We ran HISS on defect complex of N_O and F near the interface of amorphous HfO2 on amorphous In2O3 (a-In2O3 side of interface 1, d = 5.5 Å) (remark: one site in one model; the glass itself may hold the carrier; includes a wider rearrangement of the stack; an unsure charge correction; its depth differs with its charge; the same calculation in HSE06 missed its lab check) and found that its thermodynamic charge-state transition energy (+6/+4) measured from the valence band top of amorphous In2O3 is 2.37 eV.